Compound	Space group	Functional	Remark	Energy of mixing from In3GaAs3P and In3AlAs3P in the P4/mmm structure [meV/atom]
ordered In0.75Al0.125Ga0.125As0.75P0.25	#139	hybrid DFT (HSE06)	doubtful: it includes the strain energy of another functional's geometry	0.860